{"formula": "[Cu(NH2OH)(H2O)3]⁺ in aqueous solution", "case": "roughly seesaw, singlet, ligand bound by 1 amine N, protonated at O on N; ligand, in any protonation state: hydroxylamine", "xc": "B3LYP-D4/C-PCM with no outer waters", "bond length d(Cu–N) to the amine donor [angstrom]": 1.977, "shortest Cu–O(aqua) bond length [angstrom]": 2.006, "longest Cu–OH2 bond length [angstrom]": 2.553}